Simulation summary

1. BaPb4Se5 (space group Immm): DFT-HSE06 computed band gap 1.5 eV
2. tetragonal Cd5OTe4 (space group I-4m2): r2SCANh computed band gap 1.3 eV
3. tetragonal NiPd2SiGe2 (space group P-4m2): DFT-r2SCAN volume 15 Å³ per atom
4. triclinic AuAgLa2O4 (space group P-1): DFT-PBEsol volume 18 Å³ per atom
5. monoclinic CuBSSe (space group Cc): DFT-HSE06 volume 15 Å³ per atom
6. RePt5 (space group P-62m): r2SCAN-L density of states within about 0.2 eV of the Fermi level 1.284 states/eV per atom
7. monoclinic AlGaMgS3Se (space group Cc): DFT-PBEsol volume 22 Å³ per atom
8. orthorhombic PtY2 (space group Pnma), +2% biaxial strain in the (100) plane: DFT-PBEsol volume 25 Å³ per atom
9. trigonal Zn4Cd2S5Te (space group P3): DFT-r2SCAN formation energy -0.8 eV per atom
10. monoclinic AlGa2B2As5 (space group Cm), +0.5% biaxial strain in the (010) plane: AK13 hole mass (harmonic mean over directions) 0.244 m_e
11. HgZn4S3Se2 (space group Imm2): DFT-r2SCAN formation energy -0.8 eV per atom
12. HfAuSiAs (space group P4/nmm): DFT-HSE06 computed band gap 0.0 eV